HSEsol predicts that tetragonal FeDySi (P4/nmm, no. 129) has an electronic DOS in a window of about ±0.4 eV centered on the Fermi energy of 1.018 states/eV per atom, a DOS spin polarization near EF of -73.50 % and a maximum atom-resolved spin moment of 4.803 μ_B. r²SCAN gives neutral interstitial O (O_i) in rhombohedral Zr4O (R-3, no. 148) (30-atom cell) an electronic DOS in a window of about ±0.4 eV centered on the Fermi energy of 0.557 states/eV per atom. HSE06 gives CuAl2-type NiTa2 (remark: doubtful: it includes the strain energy of another functional's geometry) an enthalpy of formation of -0.22 eV atom⁻¹. PBEsol gives neutral interstitial C (C_i) in hexagonal GaNbTiC (P-6m2, no. 187) (32-atom cell) an electronic DOS in a window of about ±0.4 eV centered on the Fermi energy of 0.339 states/eV per atom. r²SCAN predicts that Ge substituting for Al (Ge_Al) in rhombohedral AlPdMgBa (R3m, no. 160) (1 in 8) has an electronic DOS in a window of about ±0.4 eV centered on the Fermi energy of 0.657 states/eV per atom. HSE12 predicts that a neutral O interstitial in Hf5S2Se6Te2 (P3m1) (45-atom cell) (remark: doubtful: the average over energy may be far from the value at the Fermi level itself, and can even change the other way) has an electronic DOS in a window of about ±0.4 eV centered on the Fermi energy of 0.089 states/eV per atom. optPBE-vdW predicts that the (010) surface of NbRh (P21/m) (9.1 Å film) has an electronic DOS in a window of about ±0.2 eV centered on the Fermi energy of 1.105 states/eV per atom. r2SCAN+rVV10 gives the rhombohedral BiCuS2 (11-20) surface (R-3m, no. 166) (10.4 Å film) a valence band maximum below the vacuum level of 4.95 eV. r²SCAN predicts that the (110) surface of Ta5RhPt4 (P4/mmm) (7.9 Å film) has an electronic DOS in a window of about ±0.2 eV centered on the Fermi energy of 1.075 states/eV per atom. LDA gives the (010) surface of SrPd2Al (Pmmn) (3.4 Å film) a theoretical bandgap of 0.00 eV. BLYP predicts that the rhombohedral Cu8Ag (0001) surface (R-3, no. 148) (6.3 Å film) (remark: doubtful: it includes the strain energy of another functional's geometry) has a surface energy σ of 1.17 J/m2. HISS predicts that neutral Zr on the Ta site (Zr_Ta) (site 3 of 5) in monoclinic Ta5Zr3C8 (Cm, no. 8) (48-atom cell) has an electronic DOS in a window of about ±0.4 eV centered on the Fermi energy of 0.202 states/eV per atom.